DFT results

With RPBE on rescaled r²SCAN geometries, we obtain for helium at an interstitial site (He(i)) in AlTi in P4/mmm, no. 123 (another low-energy site, He with 2 Ti and 2 Al neighbors, 1.57 Å from the nearest ideal Ti lattice position) (remark: not checked against measurements; run without spin, though r2SCAN would give the crystal moments) an energy relative to the most stable r2SCAN site (He with 1 Ti and 4 Al neighbors) excluding zero-point energy of 0.11 eV.
With RPBE on rescaled r²SCAN geometries, we obtain for interstitial Cl in IrO2 in P42/mnm (another low site, Cl takes a site of O and pushes that atom out, Cl next to 3 Ir and 5 O, host O displaced off the lattice sites, 0.38 Å from the nearest ideal O site) (remark: not checked against measurements) a ZPE-uncorrected site energy measured from the r2SCAN-preferred chlorine site (coordination of 3 Ir and 2 O, host oxygen displaced off the lattice sites) of 0.04 eV.
Calculations on sulfur at an interstitial site (S(i)) in Mo2C in Pbcn, no. 60 (competing low-energy geometry, S_C plus the kicked-out C in an off-lattice position, S coordination: 6 Mo + 1 C, d(S–nearest ideal C site) = 0.47 Å) with PBEsol on rescaled r²SCAN geometries (remark: not checked against measurements; the lowest interstitial has a host atom off its site, which may take a high barrier to reach) yield an energy relative to r2SCAN's most stable site (S next to 6 Mo, host C displaced off the lattice sites), without zero-point energy of 0.03 eV.
With r2SCAN, we obtain for interstitial O in VSi2 in P6222 (another low site, O next to 2 Si and 2 V, 1.66 Å from the nearest ideal Si site) (remark: not checked against measurements) an energy relative to the most stable r2SCAN site (O with 2 Si and 2 V neighbors) excluding zero-point energy of 0.13 eV.